{"formula": "PaSr2Se4", "sg": "Pbam", "xc": "r2SCAN+rVV10", "mean Bader charge (Sr) [e]": 1.52, "mean Bader charge (Pa) [e]": 2.13, "mean Bader charge (Se) [e]": -1.29}